Simulation summary

DD-r2SCANH with spin-orbit coupling predicts that KCuU2V2O12 [No. 7] has a DD-r²SCANH E_g(min. direct) − E_g(fundamental) of 0.00 eV.
hybrid DFT (HSE06) predicts that HgInPSe [No. 31] has a calculated minimum direct band gap of 0.66 eV and a calculated electronic band gap E_g with SOC included of 0.60 eV.
DFT (r2SCAN) gives AgV4S8 [No. 8] a volume per atom of 19.2 Å^3/atom.
DD-r2SCANH with spin-orbit coupling gives YCu2ScS4 [No. 11] a calculated energy band gap of 2.38 eV.
DFT (r2SCAN) predicts that Ta6Au3N2 [No. 162] has a magnetic moment per atom of 0.00 μ_B/atom.
hybrid DFT (HSE06) predicts that KSr2Y2Ge2O8(AsO4) [No. 73] has an E_f of -2.54 eV per atom.
r2SCANh gives Mg4Fe8SiO4(SO4)7F8 [No. 1] a r²SCANh bandgap E_g of 0.33 eV.
DFT (r2SCAN) predicts that NiPd3Si4 [No. 26] has an incompressibility of 168 GPa.
DFT (r2SCAN) gives BaZr4N5 [No. 12] a calculated energy band gap of 0.00 eV.
DFT (r2SCAN) predicts that Zr7WN8 [No. 225] has a shear modulus of 157 GPa and a Young's modulus E of 395 GPa.
the study of adsorption in BEEF-vdW (on RPBE's structures) gives the (100) facet of Ti7WC8 [No. 225] (slab: large) a BEEF-vdW error estimate for E_ads(H) of 0.10 eV.
hybrid DFT (HSE06) predicts that Li8HfO6 [No. 185] has a calculated energy band gap of 5.72 eV.